| crystal | space group | system | functional | remark | result |
|---|---|---|---|---|---|
| TeSe3O | P1 | - | WC | - | hole mass (harmonic mean over directions) 0.724 m_e |
| TiSi2-type Al2Ru | - | +2.4% uniaxial strain along [010] | HSE06 | - | theoretical smallest direct gap 1.717 eV; energy relative to the unstrained cell 7.318 meV/atom; uniaxial stress, positive in tension 6.979 GPa |
| CrGa2TeO8 | Cmmm, #65 | +2.4% biaxial strain in the (001) plane | PBEsol | doubtful: two programs disagree under PBEsol | energy relative to the unstrained cell 3.005 meV/atom |
| PtAu5 | P-62m, #189 | - | EAM (force field) | - | bulk modulus 167 GPa |
| C18H14O2S2 | P-1, #2 | at 1 GPa | OFR2 | - | theoretical smallest direct gap 1.076 eV |
| BeCu2I4 | I-42m | - | MACE-MPA-0+D3(BJ) (machine-learned potential) | - | formation energy -0.54 eV per atom |
| Cu6Pd2Pt | C2/m, #12 | - | MACE-MPA-0 (machine-learned potential) | - | bulk modulus 150 GPa |
| CuSr2F8 | C2/m, #12 | on the lattice of Ca2CuF8 | HSE06 | - | largest spin moment on one atom 0.568 μB |
| FeSrBa2O6 | Fm-3m, #225 | - | PBEsol+SOC | - | net magnetic moment 0.40 μB per atom |
| CuDyOSe | P4/nmm, #129 | - | MACE-MPA-0 (machine-learned potential) | - | volume 16.6 Å³ per atom |
| cadmium hafnate | R-3, #148 | at 6 GPa | r2SCAN | - | lattice constant a 5.470 Å; density 8.894 g/cm³; mean distance to the nearest neighbour 2.059 Å; mean distance from the Hf site to its 6 nearest neighbours 2.074 Å |
| CH7N7O4 | Pc | - | r²SCAN0 | - | theoretical band gap 4.69 eV |
| PbBa2Te3 | P-3m1, #164 | - | HSE06 | - | formation energy -1.50 eV per atom |
| Sn2HfF8 | C2/m | -1.5% biaxial strain in the (001) plane | rev-vdW-DF2 | - | longest distance from Hf to its first shell of neighbours 2.008 Å; strain normal to the (001) plane 2.331 % |
| BaSiSb2O8 | C2/m, #12 | on the lattice of BaSiP2O8 | r2SCAN | - | theoretical band gap 1.91 eV |
| GaSb3P3As | Pm | - | PET-OMat-S (machine-learned potential) | without LO-TO splitting | highest zone-center phonon frequency 296 cm⁻¹ |
| magnesium diarsenate | C2/m, #12 | on the lattice of Mg2Ta2O7 | HSE06+BSE | - | binding energy of the lowest direct exciton 1.015 eV; energy of the lowest bright exciton 3.289 eV; onset of strong absorption (10 per μm) 3.203 eV; reflectance at 589 nm 9.135 %; refractive index at 589 nm 1.866 |
| Sr3PSb | Pmmn, #59 | - | WC | - | onset of strong absorption (10 per μm) 1.617 eV; reflectance at 589 nm 39.87 %; refractive index at 589 nm 3.738; extinction coefficient at 589 nm 1.555; refractive index at 193 nm 1.137; extinction coefficient at 193 nm 1.660 |
| Na2OsCl6 | R-3 | -1% biaxial strain in the (0001) plane | r²SCAN+rVV10 | doubtful | lattice constant a 6.606 Å; lattice constant c 16.55 Å |
| FeRb2Br5 | I4mm, #107 | - | PET-OMat-S (machine-learned potential) | not the ground state | formation energy -1.27 eV per atom |
| Ga2In4Se5S | P3m1, #156 | at 6 GPa | rev-vdW-DF2 | - | hole mass (harmonic mean over directions) 0.255 m_e |
| NbZr2HfTe8 | P2/m, #10 | - | TM | - | density of states within about 0.4 eV of the Fermi level 0.461 states/eV per atom |
| Cu2Bi | P63/mmc | - | MS-PBEl | - | volume 17.5 Å³ per atom |
| Al2Ni5Cu | I4/mmm, #139 | - | EAM (force field) | - | bulk modulus 97 GPa |